DFT results

GFN1-xTB (tight binding) run on 21R-carborundum (#160), applied [0001]–[1-100] shear of +4.5% (remark: doubtful) finished: electron band mass = 0.61 m0; vs observed: unstrained SiC (α, P63mc): electron mass 0.6 m_e (averaged effective mass)
PBE+D3(BJ) run on Sb2Se2Te, ultrathin sheet, -1.6% in-plane biaxial strain finished: electron band mass = 0.13 m0
LDA run on CdPO3 (#146) (remark: doubtful) finished: electron band mass = 1.71 m0
WC run on Al3As2Sb (#156), +1% biaxial (0001) strain at constant perpendicular cell length (remark: doubtful: the gap is so narrow that the bands may be inverted) finished: electron band mass = 0.19 m0
vdW-DF-C09 run on tin(II) selenide (#63), ε_[100] = -1.5%, uniaxial (remark: doubtful: the gap is so narrow that the bands may be inverted) finished: electron band mass = 0.19 m0
PBE run on ZrTiN2O (Cc), -3% biaxial strain in the (001) plane finished: electron band mass = 1.11 m0
GLLB-SC run on tellurium(IV) fluoride (#19) finished: electron band mass = 1.49 m0
LAK run on cubic caesium silver antimony bromide finished: electron band mass = 0.29 m0
rev-vdW-DF2 run on WMo3O8 (#187), ε_[1-100] = +2%, uniaxial finished: electron band mass = 0.65 m0
PBE run on GeSb2SeTe3, ultrathin sheet, +2% uniaxial strain along the shortest lattice vector finished: electron band mass = 0.11 m0
r2SCAN run on cubic rubidium trifluorozincate, (110) in-plane biaxial strain of -1% finished: electron band mass = 0.44 m0
LDA run on CdZn4S5 (#160), ε_[0001] = -1%, uniaxial finished: electron band mass = 0.16 m0
PBEsol run on MgFBr (#194), ε_[1-100] = +1.2%, uniaxial finished: electron band mass = 0.37 m0
PBE run on Li2TaNbO6 (#83), at 1.5 GPa finished: electron band mass = 0.46 m0
LDA run on GeBi2Sb2Te7 (#156) (remark: doubtful: the gap is so narrow that the bands may be inverted) finished: electron band mass = 0.10 m0
PBEsol run on P2Se3, sheet, -1% uniaxial strain in its plane, at right angles to a shortest lattice vector finished: electron band mass = 0.89 m0
LDA run on Mg4TeSe3 (#160) finished: electron band mass = 0.17 m0
PBEsol run on Ca5As3H (#193) finished: electron band mass = 0.90 m0
PBE run on Pb4Sn2Nb2O13 (#44) finished: electron band mass = 0.33 m0
r2SCAN run on Cd6TeS3Se2 (#8), (001) in-plane biaxial strain of -1% finished: electron band mass = 0.12 m0
PBEsol run on ScAlBN3 (#156) (remark: doubtful) finished: electron band mass = 2.36 m0
PBEsol run on InGaAl4N6 (P3m1), +0.75% biaxial strain in the (0001) plane finished: electron band mass = 0.28 m0
AM05 run on MgZnSi2N4 (#7) finished: electron band mass = 0.35 m0
PBEsol run on cubic perovskite strontium zirconium oxide finished: electron band mass = 0.48 m0
PBEsol run on Sn3Ge3N8 (#174), ε_[1-100] = -1%, uniaxial (remark: doubtful: the differences between the cells may be largely numerical noise or rounding) finished: electron band mass = 0.16 m0
GFN1-xTB (tight binding) run on SnSi7C8 (#160), uniaxial [11-20] strain of +2%, laterally clamped (remark: doubtful) finished: electron band mass = 0.68 m0
PBE run on SiO2 (P6422), +4.5% biaxial strain in the (0001) plane, other dimensions held finished: electron band mass = 0.49 m0; vs observed: SiO2 (amorphous): electron mass 0.5 m_e (film, tunnelling effective mass, thermally grown thin oxide, Fowler-Nordheim tunnelling)
PBE run on Ga2AlPAs2 (Imm2), -0.5% biaxial strain in the (001) plane finished: electron band mass = 0.07 m0
PBEsol run on PbHgSSe (#186) (remark: doubtful) finished: electron band mass = 0.09 m0
r2SCAN run on SnSi11 (#146) finished: electron band mass = 0.27 m0
r2SCAN run on h-BN (P63/mmc) finished: electron band mass = 0.54 m0
PBE+D3(BJ) run on Sn3SSe5 (P3m1), -1.5% uniaxial strain along [0001] finished: electron band mass = 0.26 m0